Simulation summary

compound; symmetry; method; density [g/cm³]; energy above competing phases [meV/atom]; cohesive energy [eV/atom]
Na₄Hg₃F₁₃; No. 2; r2SCAN; 5.29; 29; 2.81
TlAg₂CuTe₂; No. 12; r2SCAN+rVV10; 8.20; 41; 3.09